Ti2PbBaO6 (I4mm), +1.6% (001) biaxial strain / PBEsol / (001) out-of-plane strain: -2.331 %
SnCu2GeO4 (P-3m1) / PBE / ΔHf: -0.83 eV per atom
Mg2SSe (P-4m2) / PBEsol / V/N: 24.3 Å^3/atom
ZnMnSe2 (P-6m2) / PBEsol / ΔHf: -0.31 eV per atom
SiZrCrN3 (P3m1) / PBE / ρ: 6.123 g/cm^3 / mean NN distance: 2.014 Å / unit-cell edge length a: 2.920 Å / c-axis length: 7.837 Å / average nearest-neighbor distance at the 6-coordinate Si site: 1.966 Å
InLiTe2 (P3m1), +1.5% (0001) biaxial strain / PBEsol / (0001) out-of-plane strain: -1.135 %
K2Si4O9 (P-1), -2.4% strain along [100], no Poisson relaxation / MACE-MPA-0 (machine-learned potential) / strain energy: 1.904 meV atom⁻¹ / uniaxial stress σ (positive in tension): -1.536 GPa
KPtIn (F-43m) / SevenNet-0 (machine-learned potential) / longitudinal acoustic velocity (polycrystalline average): 3.075 km s⁻¹ / polycrystalline shear wave velocity: 1.655 km s⁻¹ / Debye temperature from elastic constants: 181.4 K